Simulation summary

ωB97M(2)//PBE0-D3(BJ) predicts that the gas-phase reaction Co(MeCp)(cod) + NH3 → Co(NH2)(cod) + MeCpH (cod: 1,5-cyclooctadiene) (remark: not checked against measurements; far from the other functionals; a ground state's spin is unsure) has a reaction enthalpy at 298 K of 365.1 kJ/mol.
r²SCAN-D4//ωB97X-D3(BJ) gives the gas-phase protolysis Ir(EtCp)(cod) + CH3OH → Ir(CH3O)(cod) + EtCpH (EtCpH: 1-ethylcyclopentadiene, cod: 1,5-cyclooctadiene) (remark: the same calculation in ωB97M-V missed its lab check on transition metals' reaction enthalpies) a reaction enthalpy at 298 K of 168.7 kJ/mol.
CCSD(T)//PBE0-D3(BJ) predicts that the gas-phase reaction CH3NHCN → CH3NCN + H (remark: not checked against measurements) has a reaction enthalpy at 298 K of 382.9 kJ/mol.
ωB97M(2)//PBE0-D3(BJ) gives the gas-phase reaction WF3 → WF2 + F (remark: spin-orbit coupling is treated only roughly; a ground state's spin is unsure) a reaction enthalpy at 298 K of 516.9 kJ/mol.
ωB97M-V//ωB97X-D3(BJ) predicts that the gas-phase oxidative addition Rh(EtCp)(CO) + NH3 → RhH(EtCp)(NH2)(CO) (remark: this method missed its lab check on transition metals' reaction enthalpies) has a reaction enthalpy at 298 K of -48.5 kJ/mol, a Gibbs energy of reaction at 100 °C and 1 bar of 11.1 kJ/mol, a Gibbs energy of reaction at 200 °C and 1 bar of 27.2 kJ/mol, a Gibbs energy of reaction at 300 °C and 1 bar of 43.2 kJ/mol and a Gibbs energy of reaction at 400 °C and 1 bar of 59.0 kJ/mol.
PBE0-D3(BJ)//ωB97X-D3(BJ) gives the gas-phase oxidative addition RhCl(PF3) + HCl → RhHCl2(PF3) (remark: the same calculation in ωB97M-V missed its lab check on transition metals' reaction enthalpies) a reaction enthalpy at 298 K of -117.1 kJ/mol.
ωB97M-V//PBE0-D3(BJ) gives the gas-phase reaction Hf(NHMe)(OMe)3 → HfH(OMe)3 + HN=CH2 (remark: not checked against measurements) a reaction enthalpy at 298 K of 191.1 kJ/mol, a Gibbs energy of reaction at 298 K and 1 bar of 148 kJ/mol, a Gibbs energy of reaction at 500 K and 1 bar of 116 kJ/mol and a Gibbs energy of reaction at 700 K and 1 bar of 84 kJ/mol.
PW6B95-D3(BJ)//ωB97X-D3(BJ) gives the gas-phase abstraction Pt(CH3)2(cod) + CH3 → Pt(cyclo[CH2CH2CHCHCH2CHCHCH])(CH3)2 + CH4 (cod: 1,5-cyclooctadiene) (remark: the same calculation in ωB97M-V missed its lab check on transition metals' reaction enthalpies) a reaction enthalpy at 298 K of -76.0 kJ/mol.
CCSD(T)//ωB97X-D3(BJ) gives the insertion SiBr₄(g) + SiCl₂(g) → SiBr₃SiBrCl₂(g) a reaction enthalpy at 298 K of -152.6 kJ/mol.
PBE0-D3(BJ) gives the gas-phase reaction Ir(EtCp)(chd) → Ir(EtCp) + chd (chd: 1,3-cyclohexadiene) (remark: not checked against measurements) a reaction enthalpy at 298 K of 463.8 kJ/mol and a reaction entropy at 298 K and 1 bar of 228 J/(mol K).
rev-vdW-DF2//PBE0-D3(BJ) predicts that the gas-phase reaction MoCp(CO)2(NO) → MoCp(CO)2 + NO (remark: not checked against measurements; a ground state's spin is unsure) has a reaction enthalpy at 298 K of 388.1 kJ/mol.
r²SCAN-D4//ωB97X-D3(BJ) predicts that the gas-phase oxidative addition TaHCp2 + H2 → TaH3Cp2 (remark: the same calculation in ωB97M-V missed its lab check on transition metals' reaction enthalpies; strong spin-orbit coupling is left out) has a reaction enthalpy at 298 K of -115.0 kJ/mol.
PW6B95-D3(BJ)//ωB97X-D3(BJ) gives the reaction of SiCl(CH₃)₃ with Si₂H₆ to form CH₃SiCl(CH₃)SiH₃ and SiH₃CH₃ in the gas phase (remark: not checked against measurements) a reaction enthalpy at 298 K of 13.8 kJ/mol.
r²SCAN-D4//PBE0-D3(BJ) predicts that the gas-phase reaction Ta(nBu)Cl4 → TaHCl4 + C4H8 (C4H8: 1-butene) (remark: not checked against measurements) has a reaction enthalpy at 298 K of 118.4 kJ/mol.
CCSD(T)//PBE0-D3(BJ) gives the gas-phase reaction Mo(CH2CHCH2)4 → MoH(CH2CHCH2)3 + CH2CCH2 (remark: not checked against measurements) a reaction enthalpy at 298 K of 219.4 kJ/mol.
CCSD(T)//PBE0-D3(BJ) gives the gas-phase reaction WBr5 + H2 → WHBr4 + HBr (remark: not checked against measurements; spin-orbit coupling is treated only roughly) a reaction enthalpy at 298 K of 76.6 kJ/mol.
PBE0-D3(BJ) gives the gas-phase reaction MoHBr4 → MoBr3 + HBr (remark: not checked against measurements) a reaction enthalpy at 298 K of 57.6 kJ/mol and a reaction entropy at 298 K and 1 bar of 150 J/(mol K).
r²SCAN-D4//ωB97X-D3(BJ) gives the gas-phase reaction Mo(cyclo[CH2CHCHCHCHCHCH])(CO)2 + HOSiH2OSiH2OH → MoH(cyclo[CH2CHCHCHCHCHCH])(OSiH2OSiH2OH)(CO)2 (second reactant: a molecular model of a pair of neighbouring silanols; surface modeled: silica) (remark: not checked against measurements; a species has a lower, rearranged form) a reaction enthalpy at 298 K of -82.3 kJ/mol.
ωB97M-V//PBE0-D3(BJ) gives the gas-phase reaction SnMe3(iBu) → SnHMe3 + Me2C=CH2 (remark: not checked against measurements) a reaction enthalpy at 298 K of 89.2 kJ/mol, a Gibbs energy of reaction at 298 K and 1 bar of 42 kJ/mol, a Gibbs energy of reaction at 500 K and 1 bar of 7 kJ/mol and a Gibbs energy of reaction at 700 K and 1 bar of -28 kJ/mol.
r²SCAN-D4//ωB97X-D3(BJ) gives the gas-phase oxidative addition RhCl(PF3) + SiH4 → RhH(SiH3)Cl(PF3) (remark: the same calculation in ωB97M-V missed its lab check on transition metals' reaction enthalpies) a reaction enthalpy at 298 K of -210.7 kJ/mol.
ωB97M-V//ωB97X-D3(BJ) gives the exchange reaction AlCl₃(g) + SiH₂I₂(g) → AlCl₂I(g) + SiH₂ClI(g) (remark: not checked against measurements) a reaction enthalpy at 298 K of -2.0 kJ/mol, a Gibbs energy of reaction at 100 °C and 1 bar of -7.8 kJ/mol, a Gibbs energy of reaction at 200 °C and 1 bar of -9.3 kJ/mol, a Gibbs energy of reaction at 300 °C and 1 bar of -10.9 kJ/mol and a Gibbs energy of reaction at 400 °C and 1 bar of -12.4 kJ/mol.
ωB97M-V//PBE0-D3(BJ) in PySCF predicts that the gas-phase reaction BH2(tBu) → BH3 + Me2C=CH2 (remark: not checked against measurements) has a reaction enthalpy at 298 K of 114.5 kJ/mol.
r²SCAN-D4//PBE0-D3(BJ) predicts that the gas-phase reaction TeH(OEt) → TeH(OH) + C2H4 (remark: not checked against measurements) has a reaction enthalpy at 298 K of 69.5 kJ/mol.
PBE0-D3(BJ) predicts that the gas-phase reaction Mg(OiPr)2 → Mg(OH)(OiPr) + propene (remark: not checked against measurements) has a reaction enthalpy at 298 K of 67.3 kJ/mol and a reaction entropy at 298 K and 1 bar of 183 J/(mol K).